Within r²SCAN, Rh diffusing interstitially in HfC (Fm-3m, cubic) (remark: not checked against measurements) is found to have a 3D migration barrier of 1.51 eV, a solution energy at the highest saddle point, relative to bulk Rh of 8.94 eV, a true interstitial energy above the ground-state configuration on a host lattice site of 0.91 eV and a diffusion barrier between interstitial sites, excluding paths that rest on a host atom's site of 0.60 eV.
Migration of the S_O–V_O pair in o-HfO2 (Pca21, orthorhombic) (path: the lowest for long-range travel along one line, charge 0) was studied in HSE06 (remark: not checked against measurements), where its migration energy equals 2.90 eV.
Within RPBE on r2SCAN geometries, Ru diffusing interstitially in NbSi2 (P6222, hexagonal) (remark: not checked against measurements) is found to have a migration energy along [001] of 1.72 eV, a 3D migration barrier of 1.81 eV and a solution energy at the highest saddle point, relative to bulk Ru of 4.08 eV.
Within optB86b-vdW on r2SCAN geometries, Ga migration by the interstitial mechanism in Ti2AlC (P63/mmc) (remark: not checked against measurements) is found to have a migration barrier within the (001) plane of 0.11 eV, an upper limit on the migration energy for diffusion in all three dimensions of 7.15 eV and a solution energy at the highest saddle point, relative to bulk Ga of 0.40 eV.
Within PBEsol on r2SCAN geometries, vacancy-assisted W migration in Ru2Al3 (I4/mmm, tetragonal) (Ru-site substitutional–vacancy pair, vacancy also on the Ru site) (remark: not checked against measurements; an upper bound; activation energies built on it missed their lab check) is found to have a migration barrier within the (001) plane of 3.31 eV, an upper limit on the migration energy for diffusion in all three dimensions of 6.84 eV and a maximum saddle-point energy of the dopant-moving jumps, with the lowest dopant–vacancy pair as zero of 2.60 eV.
Vacancy-assisted Sc migration in TiSi2 (Fddd, orthorhombic) (replacing titanium, with a titanium-site vacancy as its partner, axes labelled in order of increasing length a, b, c) was studied in PBEsol on r2SCAN geometries (remark: not checked against measurements; an upper bound; activation energies built on it missed their lab check), where its migration energy along [101] equals 3.95 eV, its upper limit on the migration energy for diffusion in all three dimensions equals 4.00 eV and its maximum saddle-point energy of the dopant-moving jumps, with the lowest dopant–vacancy pair as zero equals 3.78 eV.
Ir migration by the interstitial mechanism in WSi2 (I4/mmm) was studied in optB86b-vdW on r2SCAN geometries (remark: not checked against measurements), where its migration barrier within the (001) plane equals 3.43 eV and its upper limit on the migration energy for diffusion in all three dimensions equals 3.83 eV.
Vacancy-assisted K migration in Ni2Al3 (P-3m1, trigonal) (Ni-site substitutional–vacancy pair, vacancy also on the Ni site) was studied in r²SCAN (remark: not checked against measurements; an upper bound; activation energies built on it missed their lab check), where its migration barrier within the (001) plane equals 3.50 eV, its upper limit on the migration energy for diffusion in all three dimensions equals 4.19 eV and its maximum saddle-point energy of the dopant-moving jumps, with the lowest dopant–vacancy pair as zero equals 2.96 eV.
Fe migration by the vacancy mechanism in TiC (Fm-3m) (on C's site, paired with a vacancy of C) was studied in RPBE on r2SCAN geometries (remark: not checked against measurements; a lower path may be missing; activation energies built on it missed their lab check), where its 3D migration barrier equals 1.80 eV and its maximum saddle-point energy of the dopant-moving jumps, with the lowest dopant–vacancy pair as zero equals 1.80 eV.
Be migration by the interstitial mechanism in Ni2Si (Pnma) (axes b < a < c) was studied in RPBE on r2SCAN geometries (remark: not checked against measurements), where its migration energy along [010] equals 0.52 eV, its migration barrier within the (100) plane equals 0.80 eV, its 3D migration barrier equals 0.85 eV and its solution energy at the highest saddle point, relative to bulk Be equals 2.48 eV.
Within r²SCAN, Nb diffusing interstitially in W2C (P-31m, trigonal) (remark: not checked against measurements) is found to have a migration energy along [001] of 1.67 eV, a 3D migration barrier of 1.78 eV, a solution energy at the highest saddle point, relative to bulk Nb of 6.97 eV, a true interstitial energy above the ground-state configuration on a host lattice site of 0.59 eV and a diffusion barrier between interstitial sites, excluding paths that rest on a host atom's site of 1.18 eV.
diffusion of the interstitial F along the Σ11 (113)[1-10] symmetric tilt grain boundary in L12 Al3Sc was studied in r²SCAN (remark: not checked against measurements), where its migration energy along [1-10] equals 0.94 eV, its migration energy along [33-2] equals 1.32 eV, its lowest-direction migration energy relative to bulk equals 0.35 eV and its migration barrier in the easiest direction minus the bulk's, plus the segregation energy equals -0.97 eV.
Re migration by the interstitial mechanism in NbB2 (P6/mmm) was studied in optB86b-vdW on r2SCAN geometries (remark: not checked against measurements), where its migration barrier within the (001) plane equals 2.97 eV, its upper limit on the migration energy for diffusion in all three dimensions equals 3.52 eV, its solution energy at the highest saddle point, relative to bulk Re equals 11.53 eV, its true interstitial energy above the ground-state configuration on a host lattice site equals 2.95 eV and its diffusion barrier between interstitial sites, excluding paths that rest on a host atom's site equals 0.14 eV.
Within PBEsol on r2SCAN geometries, Ag migration by the interstitial mechanism in Hf (P63/mmc) (remark: not checked against measurements; too small to resolve in some methods; activation energies built on it missed their lab check) is found to have a 3D migration barrier of 0.14 eV.
Within PBEsol on r2SCAN geometries, In diffusing interstitially in Ni3Si (Pm-3m, cubic) (remark: not checked against measurements; a lower, disordered structure isn't counted) is found to have a 3D migration barrier of 2.06 eV and a solution energy at the highest saddle point, relative to bulk In of 7.15 eV.
diffusion of the interstitial N along the coincidence interface of Al-terminated θ-CuAl2(001) with TiN(001) (coincidence-site match of 1:4 surface cells, θ = 0°, TiN strain 0.3%, 0.3%) was studied in r²SCAN (remark: this method missed its lab check; an idealized interface), where its migration energy along [010] equals 1.88 eV, its migration energy along [-100] equals 1.88 eV, its lowest-direction migration energy relative to bulk equals 0.11 eV and its migration barrier in the easiest direction minus the bulk's, plus the segregation energy equals 0.13 eV.
Within r²SCAN, diffusion of the substitutional P–Al-vacancy pair along the Σ3 (112)[1-10] STGB of CsCl-type RhAl (remark: not checked against measurements) is found to have a migration energy along [1-10] of 2.29 eV, a migration energy along [11-1] of 2.57 eV, a lowest-direction migration energy relative to bulk of -0.14 eV and a migration barrier in the easiest direction minus the bulk's, plus the segregation energy of -0.62 eV.
Within RPBE, diffusion of the pair of substitutional Cl and a vacancy on Ni sites in bulk NiAl (remark: the same calculation in r2SCAN missed its lab check) is found to have an E_m of 2.58 eV.
Within RPBE on r2SCAN geometries, Mn migration by the vacancy mechanism in MoC (P-6m2) (on Mo's site, paired with a vacancy of Mo) (remark: not checked against measurements; activation energies built on it missed their lab check) is found to have a migration barrier within the (001) plane of 2.96 eV, an upper limit on the migration energy for diffusion in all three dimensions of 3.27 eV and a maximum saddle-point energy of the dopant-moving jumps, with the lowest dopant–vacancy pair as zero of 2.45 eV.
Pd diffusing interstitially in wurtzite BeO (path: the lowest for long-range travel within one plane, charge 0) was studied in HSE06 (remark: not checked against measurements), where its migration energy equals 0.58 eV, its migration volume (positive if pressure raises the barrier) equals 1.5 Å³, its slope of migration energy vs. tensile biaxial strain in the (001) plane equals -22 meV/%, its minimum strain derivative of the migration barrier over orientations, uniaxial stress along [100] (tensile strain positive) equals -47 meV/% and its highest change in migration barrier per unit tensile strain over all orientations, uniaxial stress along [100] equals 51 meV/%.
Within r²SCAN, diffusion of the pair of substitutional Cl and a vacancy on N sites along the (11-21) twin boundary in WC-type TaN (remark: not checked against measurements) is found to have a migration energy along [1-100] of 4.24 eV and a migration energy along [11-2-6] of 5.80 eV.
Within r²SCAN, Fe diffusing interstitially in GaN (path: the lowest for long-range travel within one plane, charge +1) (remark: not checked against measurements) is found to have a migration energy of 0.85 eV.
Vacancy-assisted Sc migration in Ta (Im-3m, cubic) (Ta-site substitutional–vacancy pair, vacancy also on the Ta site) was studied in r²SCAN (remark: not checked against measurements), where its 3D migration barrier equals 0.82 eV, its maximum saddle-point energy of the dopant-moving jumps, with the lowest dopant–vacancy pair as zero equals 0.42 eV and its solute–vacancy binding energy (positive = attractive) equals 0.57 eV.
Vacancy-assisted Bi migration in Ti5Si3 (P63/mcm, hexagonal) (Ti-site substitutional–vacancy pair, vacancy also on the Ti site) was studied in optB86b-vdW on r2SCAN geometries (remark: not checked against measurements; activation energies built on it missed their lab check), where its migration energy along [001] equals 2.41 eV, its upper limit on the migration energy for diffusion in all three dimensions equals 3.52 eV and its maximum saddle-point energy of the dopant-moving jumps, with the lowest dopant–vacancy pair as zero equals 2.41 eV.
Vacancy-assisted Fe migration in RuTi (Pm-3m, cubic) (Ru-site substitutional–vacancy pair, vacancy also on the Ru site) was studied in r²SCAN (remark: not checked against measurements; an upper bound; activation energies built on it missed their lab check), where its 3D migration barrier equals 4.26 eV and its maximum saddle-point energy of the dopant-moving jumps, with the lowest dopant–vacancy pair as zero equals 3.21 eV.
diffusion of the interstitial B along the Σ11 (113)[1-10] symmetric tilt grain boundary in fluorite NiSi2 was studied in RPBE (remark: not checked against measurements; a path might leave an antisite behind; some host atoms leave their sites in the lowest form), where its migration energy along [1-10] equals 1.06 eV, its lowest-direction migration energy relative to bulk equals 0.87 eV and its migration barrier in the easiest direction minus the bulk's, plus the segregation energy equals -1.78 eV.
Within optB86b-vdW on r2SCAN geometries, Pd diffusing interstitially in TiSi (Pnma, orthorhombic) (lattice constants b < c < a) (remark: not checked against measurements) is found to have a migration energy along [010] of 1.49 eV, a 3D migration barrier of 1.74 eV and a solution energy at the highest saddle point, relative to bulk Pd of 4.54 eV.
N migration by the interstitial mechanism in HfSiO4 (I41/amd) (path: the lowest for long-range travel, charge +3) was studied in r²SCAN (remark: not checked against measurements), where its migration energy equals 2.42 eV, its migration volume (positive if pressure raises the barrier) equals 1.9 Å³, its slope of migration energy vs. tensile biaxial strain in the (001) plane equals 15 meV/%, its minimum strain derivative of the migration barrier over orientations, uniaxial stress along [100] (tensile strain positive) equals -35 meV/% and its highest change in migration barrier per unit tensile strain over all orientations, uniaxial stress along [100] equals 50 meV/%.
Within PBEsol on r2SCAN geometries, vacancy-assisted Pt migration in Mo3Al (Pm-3n, cubic) (Mo-site substitutional–vacancy pair, vacancy also on the Mo site) (remark: not checked against measurements; an upper bound; activation energies built on it missed their lab check) is found to have a migration energy along [010] of 3.45 eV, an upper limit on the migration energy for diffusion in all three dimensions of 3.79 eV and a maximum saddle-point energy of the dopant-moving jumps, with the lowest dopant–vacancy pair as zero of 2.78 eV.
Vacancy-assisted Re migration in RuAl (Pm-3m, cubic) (Al-site substitutional–vacancy pair, vacancy also on the Al site) was studied in optB86b-vdW on r2SCAN geometries (remark: not checked against measurements; activation energies built on it missed their lab check), where its 3D migration barrier equals 4.51 eV and its maximum saddle-point energy of the dopant-moving jumps, with the lowest dopant–vacancy pair as zero equals 4.51 eV.
Ti diffusing interstitially in ZrSi2 (Cmcm, orthorhombic) (with b the longest axis and c the shortest) was studied in r²SCAN (remark: not checked against measurements), where its migration energy along [100] equals 1.91 eV, its migration barrier within the (010) plane equals 2.05 eV, its upper limit on the migration energy for diffusion in all three dimensions equals 4.54 eV and its solution energy at the highest saddle point, relative to bulk Ti equals 3.49 eV.
B migration by the vacancy mechanism in rock-salt TaC (Fm-3m) (path: the lowest for long-range travel, on C's site, paired with a vacancy of C) was studied in PBEsol (remark: not checked against measurements), where its migration energy equals 4.09 eV.